Simulation summary

## Mg$_2$SiSe$_4$ in I$\bar{4}$, #82
r2SCAN+rVV10 results
volume: 25 Å³ per atom

## LiSi$_3$N$_4$ in Cmc2$_1$, #36, temperature: 1600
PET-MAD, by classical dynamics at 300 K results
linear thermal expansion at 300 K in dynamics under a universal potential: 8.7 10⁻⁶/K